DFT results

crystal; space group; functional; result
SrSnSeS2; Pnma; HSE06+D3; mean atomic volume 22.7 A^3/atom
orthorhombic Li2 Pt1 S2; Immm; hybrid DFT (HSE06); calculated E_gap 2.09 eV
monoclinic B8 Cr3 Tc1; Pm; DFT (PBEsol); ΔEf -0.44 eV/atom
orthorhombic C2 Ga1 Hf4 In1(011) surface; Pmma; DFT (r2SCAN); surface formation energy 1.93 J/m^2